Simulation summary

PbSe, (001) film, about 9 Å thick | HSE06@PBE | E$_{vac}$ − E$_{CBM}$ 3.5 eV
CdHgZn2S4 (Cm), (010) surface, 7.9 Å film | PBE+D3 | ionisation energy 6.0 eV
WVO$_4$ (No. 65), (010) facet, film thickness 6.9 Å | PBE | surface energy 0.7 J m⁻²
aurous bromide (No. 138), substitutional Pt on the Au site (Pt$_{\mathrm{Au}}$), 6.25% Pt substitution | LDA | calculated largest eigenvalue gap in the neighborhood of the Fermi level 0.809 eV | calculated highest occupied to lowest unoccupied eigenvalue gap 0.000 eV
chalcopyrite silver gallium diselenide (No. 122) | PBEsol | lattice constant a 5.922 angstrom | lattice parameter c 11.09 angstrom; vs experiment: a = 5.985, c = 10.9 Å (chalcopyrite, 298 K)
InGaSe2 (R3m), sheet, 1 layer | PBE+D3(BJ) (remark: doubtful) | ionisation energy 6.0 eV
Fe$_3$CoPdNi (No. 38) | SevenNet-l3i5 (machine-learned potential) | lowest ω$_{opt}$(Γ) (< 0 if imaginary) 103.0 cm⁻¹
TiNbO$_4$ (No. 119) | PBE+U | near-Fermi-level density of states (DOS, window half-width ≈ 0.2 eV) 0.609 states/eV per atom | largest on-site spin moment 0.000 μB
WMoSSe$_3$ (No. 156), neutral antisite W on the Mo sublattice (W$_{\mathrm{Mo}}$), relative to the pure elements, supercell of 24 atoms | PET-OMat-S+D3(BJ) (machine-learned potential) | formation energy 0.3 eV
tetragonal strontium titanium oxide (No. 140), (100) facet, film thickness 11.1 Å | r2SCAN | surface energy 1.2 J m⁻²
Au$_3$CuSn$_4$ (No. 164), (10$\bar{1}$0) facet, film thickness 3.7 Å | PBEsol | electron work function 4.4 eV
D022-TiGa$_3$, (100) facet, film thickness 7.6 Å | SevenNet-l3i5 (machine-learned potential) | surface energy 1.2 J m⁻²